Calculated properties

At the HSE06 level, a (110) slab of Ti4FeNi (about 8 Å thick, with Cr for the outermost Fe) shows a workfunction of 4.3 eV.
According to HSE06, the (100) Ti3MoN2 surface (C2/m, no. 12) (8.5 Å film) has a workfunction of 3.2 eV.
According to HISS, the (110) Mo5Pt4 surface (I4/mmm, no. 139) (11.8 Å film) has a workfunction of 4.6 eV.
According to r²SCAN, the (100) surface of MnFe2Ga (Immm) (8.8 Å film) has a workfunction of 3.8 eV.
At the HSE06 level, the (10-10) V3Mo2Cr4 surface (P-3m1, no. 164) (10.8 Å film) shows a workfunction of 4.0 eV.
At the r²SCAN level, the (11-20) surface of MgAg3Ga3 (R-3m) (8.3 Å film) shows a workfunction of 4.1 eV.
At the HSE06 level, the (11-20) surface of CoAl (P3m1) (6.7 Å film) shows a workfunction of 4.3 eV.
According to r²SCAN, the (100) surface of NiZrGeAs (P4/nmm) (5.6 Å film) has a workfunction of 4.5 eV.
At the LDA level, the (100) YRh2Sn surface (I4/mmm, no. 139) (8.9 Å film) shows a workfunction of 3.9 eV.
According to r2SCAN+SOC, the (100) Mg8Bi surface (I4/mmm, no. 139) (9.7 Å film) has a workfunction of 3.6 eV.
At the vdW-DF level, the (110) surface of CrFeCoGa (F-43m) (4.0 Å film) (remark: doubtful) shows a workfunction of 4.5 eV.
According to PBEsol, the (010) Hf4Zr2CN5 surface (C2/m, no. 12) (9.6 Å film) has a workfunction of 3.1 eV.
At the r²SCAN level, the (101) Au2In surface (I4/mcm, no. 140) (9.1 Å film) shows a workfunction of 4.6 eV.
At the LDA level, the (11-20) YSc2S3 surface (P-3m1, no. 164) (7.4 Å film) shows a workfunction of 3.2 eV.
According to r²SCAN, the (010) Hf3Ti2C2N3 surface (Imm2, no. 44) (4.5 Å film) has a workfunction of 2.4 eV.
According to HSE06, a (101) slab of Fe8N (about 8 Å thick, with Co for the outermost Fe) (remark: doubtful) has a workfunction of 4.4 eV.
At the LDA level, the (10-10) Mg3Ir2RhIn3 surface (P-62m, no. 189) (13.2 Å film) shows a workfunction of 4.3 eV.
At the r²SCAN level, the (100) VCoPtPd surface (I-4m2, no. 119) (5.6 Å film) (remark: doubtful) shows a workfunction of 4.5 eV.
At the PBEsol level, the (11-20) CaPtP surface (P-6m2, no. 187) (10.0 Å film) shows a workfunction of 4.1 eV.
At the LDA level, the (0001) surface of VRh3 (P63/mmc) (8.5 Å film) shows a workfunction of 5.1 eV.
According to r²SCAN, the (110) MnCo5 surface (P4/mmm, no. 123) (10.3 Å film) (remark: doubtful) has a workfunction of 4.3 eV.
At the r²SCAN level, the (001) LaPtGe2 surface (Cmcm, no. 63) (11.0 Å film) shows a workfunction of 3.8 eV.
At the WC level, the (10-10) Pd6Cu2Ge surface (P-62m, no. 189) (6.3 Å film) shows a workfunction of 4.9 eV.
According to HSE06, a (10-10) slab of Y3PTe2 (about 11 Å thick (on the ordered crystal's own axes), with Se for the outermost Te) has a workfunction of 3.3 eV.
According to HSE06, the (001) surface of CaAuAl2 (Cmcm) (14.0 Å film) has a workfunction of 4.1 eV.
According to HSE06, the (010) TiV2WN2 surface (Imm2, no. 44) (8.4 Å film) has a workfunction of 3.8 eV.
According to PBEsol, the (110) MnFe3PtPd surface (Pmm2, no. 25) (8.5 Å film) (remark: doubtful) has a workfunction of 5.0 eV.
According to HSE06, the (001) surface of PtPd8Sn2 (Immm) (17.8 Å film) has a workfunction of 4.8 eV.
At the PBEsol level, the (11-20) surface of YGa3Al2 (P-3m1) (11.3 Å film) shows a workfunction of 4.2 eV.
At the r²SCAN level, the (100) HfPt2Si2 surface (I4/mmm, no. 139) (7.9 Å film) shows a workfunction of 4.8 eV.
At the optPBE-vdW level, the (010) LaIrAl surface (Pnma, no. 62) (8.5 Å film) shows a workfunction of 3.1 eV.
At the r2SCAN+SOC level, the (010) surface of PtAg3 (C2/m) (7.1 Å film) shows a workfunction of 4.4 eV.